Calculated properties

compound	case	method	remark	result
low-density amorphous InGaZnO4 (5.24 g/cm³)	In atom (bonded to 5 O at 2.07 to 2.36 Å), defect-free, melt-quenched sample 5	r2SCAN meta-GGA	such values missed their lab check, which had only other elements; a learned potential made the glass	quadrupole coupling C_Q of ¹¹⁵In -155 MHz; field-gradient asymmetry η 0.31
amorphous 1:4:1 indium-gallium-zinc oxide	In atom (bonded to 5 O at 2.02 to 2.24 Å), defect-free, melt-quenched sample 1	LAK on r²SCAN geometries	such values missed their lab check, which had only other elements; a learned potential made the glass	quadrupole coupling C_Q of ¹¹⁵In 142 MHz
amorphous 3:1:2 indium-gallium-zinc oxide	In atom (bonded to 6 O; 3.66 Å from the defect) at an O vacancy holding one H (charge +1; as H on metal; the missing O was bonded to 1 In, 1 Ga and 2 Zn; nearest metals Zn at 2.0 Å, Zn at 2.0 Å, In at 2.5 Å, Ga at 2.9 Å and Ga at 3.2 Å)	LAK on r²SCAN geometries	such values missed their lab check, which had only other elements; a learned potential made the glass	quadrupole coupling C_Q of ¹¹⁵In 279 MHz
amorphous In2O3	In atom (bonded to 4 O; to 5 O without the defect; 2.19 Å from the defect) at an O vacancy (charge +2; the missing O was bonded to 4 In; nearest metals In at 2.2 Å, In at 2.3 Å, In at 2.3 Å, In at 2.7 Å and In at 3.6 Å)	r2SCAN meta-GGA	such values missed their lab check, which had only other elements; a learned potential made the glass; includes a lasting rearrangement of the glass; the sign means little, as η is near 1	quadrupole coupling C_Q of ¹¹⁵In -193 MHz; field-gradient asymmetry η 0.96
amorphous In-Zn oxide (In:Zn = 1:1)	In atom (bonded to 6 O; 3.94 Å from the defect) at interstitial H (charge +1; as a hydroxyl; nearest metals Zn at 2.4 Å, In at 2.5 Å, Zn at 2.6 Å, In at 2.6 Å and In at 2.7 Å)	r2SCAN meta-GGA	such values missed their lab check, which had only other elements; a learned potential made the glass	quadrupole coupling C_Q of ¹¹⁵In 149 MHz; field-gradient asymmetry η 0.81
amorphous 1:2:1 indium-gallium-zinc oxide	In atom (bonded to 6 O; 3.54 Å from the defect) at interstitial H (charge +1; as a hydroxyl; nearest metals Ga at 2.5 Å, Ga at 2.5 Å, In at 2.6 Å, Ga at 2.9 Å and Ga at 3.3 Å)	LAK on r²SCAN geometries	such values missed their lab check, which had only other elements; a learned potential made the glass	quadrupole coupling C_Q of ¹¹⁵In 185 MHz
a-In-Ga-O (cation ratio In:Ga = 3:1)	In atom (bonded to 6 O at 2.14 to 2.34 Å), defect-free, melt-quenched sample 1	HSE06 on r²SCAN geometries	such values missed their lab check, which had only other elements; a learned potential made the glass	quadrupole coupling C_Q of ¹¹⁵In -148 MHz
a-In-Zn-O (cation ratio In:Zn = 2:1)	In atom (bonded to 6 O at 2.14 to 2.39 Å), defect-free, melt-quenched sample 2	LAK on r²SCAN geometries	such values missed their lab check, which had only other elements; a learned potential made the glass	quadrupole coupling C_Q of ¹¹⁵In 218 MHz
a-In-Ga-O (cation ratio In:Ga = 1:1)	In atom (bonded to 5 O at 2.06 to 2.27 Å), defect-free, melt-quenched sample 4	LAK on r²SCAN geometries	such values missed their lab check, which had only other elements; a learned potential made the glass; the sign means little, as η is near 1	quadrupole coupling C_Q of ¹¹⁵In 133 MHz
amorphous 1:1:2 indium-gallium-zinc oxide	In atom (bonded to 5 O at 2.08 to 2.13 Å), defect-free, melt-quenched sample 2	r2SCAN meta-GGA	such values missed their lab check, which had only other elements; a learned potential made the glass	quadrupole coupling C_Q of ¹¹⁵In 289 MHz; field-gradient asymmetry η 0.28
amorphous 4:2:3 indium-gallium-zinc oxide	In atom (bonded to 6 O; 3.51 Å from the defect) at interstitial H (charge +1; as a hydroxyl; nearest metals Zn at 2.3 Å, Zn at 2.4 Å, Zn at 2.4 Å, In at 2.5 Å and Ga at 3.0 Å)	HSE06 on r²SCAN geometries	such values missed their lab check, which had only other elements; a learned potential made the glass	quadrupole coupling C_Q of ¹¹⁵In 305 MHz
a-In-Zn-O (cation ratio In:Zn = 1:2)	In atom (bonded to 6 O; 3.99 Å from the defect) at an O vacancy holding two H (charge +2; as one H on metal and a hydroxyl; the missing O was bonded to 2 In and 2 Zn; nearest metals Zn at 2.0 Å, In at 2.1 Å, In at 2.6 Å, Zn at 3.0 Å and Zn at 3.0 Å)	r2SCAN meta-GGA	such values missed their lab check, which had only other elements; a learned potential made the glass	quadrupole coupling C_Q of ¹¹⁵In -170 MHz; field-gradient asymmetry η 0.71
a-In-Zn-O (cation ratio In:Zn = 5:1)	In atom (bonded to 5 O at 2.08 to 2.24 Å) (the higher in coupling of 2 such), defect-free, melt-quenched sample 2	HSE06 on r²SCAN geometries	such values missed their lab check, which had only other elements; a learned potential made the glass	quadrupole coupling C_Q of ¹¹⁵In 302 MHz
amorphous 2:2:1 indium-gallium-zinc oxide	In atom (bonded to 5 O at 2.09 to 2.21 Å), defect-free, melt-quenched sample 2	HSE06 on r²SCAN geometries	such values missed their lab check, which had only other elements; a learned potential made the glass	quadrupole coupling C_Q of ¹¹⁵In -169 MHz
amorphous 1:1:4 indium-gallium-zinc oxide	In atom (with a share of the trapped electrons; neighbours O at 2.10, 2.11, 2.13 and 2.25 Å; nearest metal Zn at 2.63 Å; 2.04 Å from the defect) at an O vacancy holding one H (charge -1; as H on metal; the missing O was bonded to 1 In and 3 Zn; nearest metals Zn at 1.6 Å, Zn at 1.8 Å, In at 2.0 Å, Zn at 2.1 Å and Zn at 3.5 Å)	r2SCAN meta-GGA	such values missed their lab check, which had only other elements; a learned potential made the glass; it may ionize in a larger cell; metals trap two of the electrons, and in HSE06 such forms are almost never as stable as charge +1	quadrupole coupling C_Q of ¹¹⁵In -123 MHz; field-gradient asymmetry η 0.84
amorphous 2:1:1 indium-gallium-zinc oxide	In atom (bonded to 5 O at 2.04 to 2.42 Å), defect-free, melt-quenched sample 6	r2SCAN meta-GGA	such values missed their lab check, which had only other elements; a learned potential made the glass	quadrupole coupling C_Q of ¹¹⁵In 243 MHz; field-gradient asymmetry η 0.60
amorphous In-Ga-Zn oxide (In:Ga:Zn = 5:1:6)	In atom (bonded to 6 O at 2.10 to 2.35 Å) (the lower in coupling of 2 such), defect-free, quenched sample 2	r2SCAN meta-GGA	such values missed their lab check, which had only other elements; a learned potential made the glass	quadrupole coupling C_Q of ¹¹⁵In 192 MHz; field-gradient asymmetry η 0.73
a-In-Ga-O (cation ratio In:Ga = 2:1)	In atom (bonded to 5 O; to 4 O without the defect; 3.53 Å from the defect) at interstitial H (charge -1; as H on metal; nearest metals Ga at 1.5 Å, Ga at 2.6 Å, Ga at 2.9 Å, In at 2.9 Å and In at 3.3 Å)	r2SCAN meta-GGA	such values missed their lab check, which had only other elements; a learned potential made the glass; usually not the lowest form at this charge; includes a lasting rearrangement of the glass	quadrupole coupling C_Q of ¹¹⁵In -270 MHz; field-gradient asymmetry η 0.47
amorphous 3:1:1 indium-gallium-zinc oxide	In atom (bonded to 5 O at 2.03 to 2.31 Å), defect-free, melt-quenched sample 1	LAK on r²SCAN geometries	such values missed their lab check, which had only other elements; a learned potential made the glass	quadrupole coupling C_Q of ¹¹⁵In -232 MHz
amorphous 1:3:2 indium-gallium-zinc oxide	In atom (neighbours O at 2.05, 2.06 and 2.21 Å; H at 1.73 Å; nearest metal Ga at 3.05 Å; 1.73 Å from the defect) at interstitial H (charge -1; as H on metal; nearest metals In at 1.7 Å, Zn at 1.9 Å, Ga at 2.3 Å, Ga at 2.9 Å and In at 3.3 Å)	LAK on r²SCAN geometries	such values missed their lab check, which had only other elements; a learned potential made the glass; usually not the lowest form at this charge	quadrupole coupling C_Q of ¹¹⁵In 377 MHz; field-gradient asymmetry η 0.86
amorphous 2:1:2 indium-gallium-zinc oxide	In atom (bonded to 5 O at 2.08 to 2.15 Å), defect-free, melt-quenched sample 1	r²SCAN with semicore states	such values missed their lab check, which had only other elements; a learned potential made the glass	quadrupole coupling C_Q of ¹¹⁵In 296 MHz
amorphous 4:1:1 indium-gallium-zinc oxide	In atom (bonded to 5 O and 1 H; to 6 O without the defect; 2.25 Å from the defect) at an O vacancy holding one H (charge +1; as H on metal; the missing O was bonded to 3 In and 1 Ga; nearest metals In at 2.2 Å, In at 2.2 Å, In at 2.3 Å, Ga at 2.4 Å and In at 3.1 Å)	HSE06 on r²SCAN geometries	such values missed their lab check, which had only other elements; a learned potential made the glass; the sign means little, as η is near 1	quadrupole coupling C_Q of ¹¹⁵In 134 MHz
amorphous In-Ga-Zn oxide (In:Ga:Zn = 10:1:1)	In atom (bonded to 5 O at 2.07 to 2.17 Å) (the higher in coupling of 2 such), defect-free, quenched sample 2	r2SCAN meta-GGA	such values missed their lab check, which had only other elements; a learned potential made the glass	quadrupole coupling C_Q of ¹¹⁵In 245 MHz; field-gradient asymmetry η 0.64